DFT results

BaBi2Sr2 (P-3m1, No. 164)
functional: r2SCAN+rVV10
shear modulus: 12.1 GPa
Young's modulus: 31.2 GPa
Poisson ratio: 0.29
density: 5.54 g/cm³
hydrostatic bulk modulus: 21.5 GPa
universal anisotropy index: 3.0

Cr4LaO12Y3 (Pm, No. 6)
functional: r2SCAN+U
shear modulus: 102 GPa
Young's modulus: 263 GPa
Poisson ratio: 0.28
density: 5.97 g/cm³
hydrostatic bulk modulus: 200 GPa
universal anisotropy index: 0.14

AsCsF4 (P21, No. 4)
functional: r2SCAN shifted to the HSE06 gap
refractive index at 589 nm (at 10° from c): 1.49
refractive index at 589 nm (along b): 1.51
refractive index at 589 nm (at 32° from a): 1.56

AuPd2Zr (Pmmn, No. 59)
functional: r²SCAN
quadrupole coupling size (Pd): 18.1 MHz
highest NQR line (Pd): 5.31 MHz

Fe3H6NaO14S2 (C2, No. 5)
functional: r2SCAN+U
field gradient Vzz (Na): -0.70 ×10²¹ V/m²
field gradient's asymmetry (Na): 0.03
quadrupole coupling size (Na): 1.75 MHz
highest NQR line (Na): 0.876 MHz
field gradient Vzz (S): -1.55 ×10²¹ V/m²
field gradient's asymmetry (S): 0.01

AuF6Sb (Fm-3m, No. 225)
functional: r2SCAN shifted to the HSE06 gap
refractive index at long wavelengths: 1.52
electronic permittivity: 2.30
refractive index at 589 nm: 1.61
onset of direct absorption at 1 per μm: 2.29 eV
calculated onset above band gap: 0.22 eV
onset of direct absorption at 10 per μm: 4.79 eV

ScFeRh4Al2 (P4/mmm)
functional: r²SCAN
elastic constant (C11): 335 GPa
elastic constant (C12): 121 GPa
elastic constant (C13): 134 GPa
elastic constant (C33): 321 GPa
elastic constant (C44): 104 GPa
elastic constant (C66): 92.4 GPa

InRh3Y2 (P-3m1, No. 164)
functional: r²SCAN
shear modulus: 46.3 GPa
Young's modulus: 124 GPa
Poisson ratio: 0.34
density: 8.94 g/cm³
hydrostatic bulk modulus: 131 GPa
universal anisotropy index: 0.09

Cr2S3 (R-3m)
functional: r2SCAN+rVV10
nearest neighbours (Cr–S): 2.33 Å

UTi2O6 (C2/m)
functional: r2SCAN+U
mean electron effective mass: 4.20 electron masses

BiCa2O6Tm (R3, No. 146)
functional: r²SCAN
volume: 14.0 Å³ per atom

Fr2TlYI6 (Fm-3m)
functional: r2SCAN+rVV10
mean Bader basin volume (Fr): 52.3 Å³
mean Bader basin volume (Tl): 29.7 Å³
mean Bader basin volume (Y): 15.6 Å³
mean Bader basin volume (I): 56.4 Å³